Q: What does GFN1-xTB (tight binding) give for InGa5P6 [Pmm2] (+1.5% shear strain between [100] and [010])?
A: The strain energy is 0.412 meV atom⁻¹ and the stress in shear is 0.388 GPa.

Q: What does r²SCAN+D3(BJ) give for SnPt2Se6 [C2/m] (+1% uniaxial strain along [010], other dimensions held)?
A: The strain energy is 1.018 meV atom⁻¹ and the uniaxial stress (+ tensile, − compressive) is 1.432 GPa.

Q: What does EAM (force field) give for W [Im-3m] (-2.25% uniaxial strain along [111])?
A: The strain energy is 15.22 meV atom⁻¹ and the uniaxial stress (+ tensile, − compressive) is -19.80 GPa.

Task: estimate the SevenNet-0+D3(BJ) (machine-learned potential) result for CdHfF6 [P4/mmm] (biaxially strained by -0.75% in the (001) plane).
Answer: strain energy 1.579 meV atom⁻¹ and direction-averaged in-plane stress σip (positive for tension) -1.644 GPa